First-principles data

r²SCAN predicts that an In atom (neighbours O at 2.09, 2.11, 2.12, 2.17 and 2.22 Å; nearest metal In at 3.11 Å; 2.29 Å from the defect) at an O vacancy (charge +1; the missing O was bonded to 2 In and 1 Ga; nearest metals Ga at 1.8 Å, In at 2.3 Å, In at 2.4 Å, Ga at 3.2 Å and In at 3.4 Å) in amorphous InGaZnO4 of low density (5.24 g/cm³) (remark: a learned potential made the glass; this form is never the stable one in HSE06) has a s-projected atomic spin population (PAW sphere) of 0.003 electrons, a n_p↑ − n_p↓ within the atomic PAW sphere of 0.002 electrons and a local d spin magnetization in the PAW sphere of 0.003 electrons.